r²SCAN run on ZrTiO4 (zirconium titanate) in P2/c finished: atomic volume = 13 Å³ per atom
r²SCAN run on Ni in Fm-3m finished: elastic constant C12 = 171.5 GPa, elastic constant C44 = 148.1 GPa, largest on-site spin moment = 0.825 μB [lab value: C12 = 150 GPa (fcc, single crystal, 300 K), C44 = 125 GPa (cubic, single crystal, 298 K), ordered moment = 0.6 μB (fcc, for Ni, 0 K, neutron diffraction)]
GGA-PBE run on SnSi2O6 in C2, at 3 GPa finished: longest Si–X distance (X = first-shell neighbor) = 1.643 Å, relative volume variation = -8.425 %
PBE+D3(BJ) run on In3Se2S in Cm, -3% biaxial strain in the (001) plane finished: longest In–X distance (X = first-shell neighbor) = 2.789 Å, relative change in the (001) interplanar spacing = 2.184 %
WC run on CaMn2O4 in C2/c finished: conduction-band effective mass = 1.32 m₀
HSE06@PBE run on LiAsF6 (lithium hexafluoroarsenate) in R-3 finished: calculated band-gap energy = 7.4 eV
PBE+D3(BJ) run on VMoSSeTe2 in P3m1, at 1 GPa finished: atomic volume = 20 Å³ per atom
revPBE run on CdPbSSe in R3m finished: mh* (harmonic average over directions) = 0.528 m₀
PBEsol+D3 run on Rb2AuAlF6 in Fm-3m finished: calculated minimum direct band gap = 1.468 eV
GGA-PBEsol run on PbSi5C6 in P3m1 finished: calculated minimum direct band gap = 0.992 eV
PET-MAD-S 1.6 (machine-learned potential) run on HfSTe, sheet finished: lowest ω_opt(Γ) (< 0 if imaginary) = 95.97 cm⁻¹
PW91 run on alpha-silicon nitride in P31c, -1% uniaxial strain along [0001] finished: conduction-band effective mass = 0.68 m₀ [lab value: Si3N4 (amorphous): electron mass = 0.5 m_e (film, approximate value)]
PBE0 run on orthorhombic barium iodide in Pnma, +1.5% uniaxial strain along [100] finished: calculated minimum direct band gap = 5.138 eV
GGA-PBEsol run on Ru3RhCo2Al6 in Cmmm, +1.6% biaxial strain in the (001) plane finished: atomic volume = 13 Å³ per atom
GGA-PBEsol run on GaAl2As3 in P3m1 finished: shear sound speed (polycrystalline) = 3.103 km s⁻¹, Debye temperature from elastic constants = 361.9 K
SevenNet-l3i5 (machine-learned potential) run on YLaAl2O6 in P21/c finished: lowest ω_opt(Γ) (< 0 if imaginary) = -86.56 cm⁻¹
PET-OMAD-S (machine-learned potential) run on Ga4AlP3As2 in Cm finished: Hill-averaged shear modulus GH = 41.52 GPa, Hill Young's modulus EH = 104.7 GPa, Poisson's ratio from the Hill-averaged bulk and shear moduli = 0.261, Vickers hardness (empirical model) = 6.269 GPa, longitudinal sound velocity vl (polycrystalline) = 5.459 km s⁻¹, shear sound speed (polycrystalline) = 3.105 km s⁻¹
PBEsol+D3 run on In2GaAlSb4 in Pmm2, +2% biaxial strain in the (001) plane finished: strain energy = 5.086 meV/atom, mean in-plane stress σ∥ (positive = tensile) = 1.274 GPa
GGA-PBE run on HfMoS5 in I4mm, on the lattice of VMoS5 finished: DOS within ~0.2 eV of EF = 0.479 states/eV per atom
PBE+D3(BJ) run on Rb2Na2OBr2 in I4/mmm finished: unit cell dimension a = 5.547 Å, cell length c = 14.30 Å, calculated density = 2.964 g/cm³, avg. NN distance rNN = 2.518 Å
GGA-PBEsol run on Mg2GeSiN4 in I-4, at 10 GPa finished: unit cell dimension a = 4.610 Å, cell length c = 7.958 Å, calculated density = 4.033 g/cm³, avg. NN distance rNN = 1.826 Å
r²SCAN+D3(BJ) run on Cd5SnS2Se4 in P3m1 (remark: doubtful: it includes the strain energy of another functional's geometry) finished: E_f = -0.6 eV atom⁻¹
GGA-PBEsol run on TiNbSi4 in Amm2, -3% uniaxial strain along [001] finished: unit cell dimension a = 3.602 Å, cell length b = 3.547 Å, cell length c = 13.17 Å, calculated density = 4.996 g/cm³, avg. NN distance rNN = 2.509 Å, shortest Ti–X distance (X in the first shell) = 2.570 Å
GLLB-SC run on Si5Ge3 in P-43m finished: mh* (harmonic average over directions) = 0.180 m₀
HSE06@PBE run on Ga6AlInP8 in Pm, +1.6% uniaxial strain along [010], other dimensions held finished: calculated band-gap energy = 2.0 eV
GGA-PBEsol run on InScO3 in P3m1 (remark: without LO-TO splitting) finished: maximum zone-center phonon frequency (no LO-TO splitting) = 559 cm⁻¹
GGA-PBEsol run on MgCd2HgTe4 in Cm, -2.4% uniaxial strain along [001] finished: calculated band-gap energy = 0.6 eV
LDA run on HfFeCo3Ni3 in P4mm (remark: doubtful: it includes the strain energy of another functional's geometry) finished: E_f = -0.1 eV atom⁻¹
GFN1-xTB (tight binding) run on PbGa5P4 in R3m finished: lowest ω_opt(Γ) (< 0 if imaginary) = 26.94 cm⁻¹
SevenNet-0 (machine-learned potential) run on pyrite-type TiO2 in Pa-3 finished: E_f = -2.9 eV atom⁻¹ [lab value: TiO2 (phase not stated): formation enthalpy = -939.7 kJ/mol (298.15 K)]
PBE0@PBE run on In2SeS in P-6m2, +1% biaxial strain in the (0001) plane finished: calculated minimum direct band gap = 1.736 eV
PBE+D3(BJ) run on MgPb5Se3Te3 in P3m1 finished: conduction-band effective mass = 0.35 m₀